DFT results

bare, unpassivated (100) MgO, surface Mg atom (bonded to 5 O, and to Cl of the adsorbate; level with the adsorbate-free surface's top heavy atom; one of 2 alike) beside intact adsorbed AlCl3, coverage 0.71 per nm² | r2SCAN+rVV10 | shortest bond length Mg-O 2.02 Å | longest bond length Mg-O 2.26 Å | bond length Mg-Cl (to the adsorbate) 2.67 Å